W3Mo5N4 [Pmm2], neutral N vacancy (site 2 of 4), 24-atom cell, from the pure elements by DFT (PBEsol) -> formation energy 0.92 eV
trigonal Ta2Ba3LiO9 [P-3m1], neutral interstitial boron atom (B_i), 30-atom simulation cell, with respect to the elemental phases by DFT-LDA (remark: doubtful: it includes the strain energy of another functional's geometry) -> formation energy -4.18 eV